DFT results

We ran r2SCAN on a Zn atom (bonded to 4 O at 1.88 to 2.05 Å) in low-density amorphous structure of InGaZnO4 at 5.53 grams per cubic centimetre (no defects, quench #8) (remark: such values missed their lab check; a learned potential made the glass) and found that its C_Q(⁶⁷Zn) is 22.9 MHz and its asymmetry parameter η of the electric field gradient tensor is 0.61.